First-principles data

compound  space group  theory  400–700 nm absorption cross section per volume of a sphere in water in the small-particle limit [μm²/μm³]  700–1350 nm absorption cross section per volume of a sphere in water in the small-particle limit [μm²/μm³]
Mg6Au5In  Immm  r2SCAN  6.5  1.7
NiIrSn2  Pmma  r2SCAN  18  5.9
La2IrB10  Pbam  r2SCAN  12  6.8
Ca3Ir7B2  R-3m  r2SCAN  16  2.6
Nb5Pt3O  P63/mcm  r2SCAN  11  4.2
Y3CuGe3  C2/m  r2SCAN  13  6.7
ScMg5Pd6  P2/m  r2SCAN  26  4.4
Ag2Au9Zn4  P-3m1  r2SCAN  27  1.9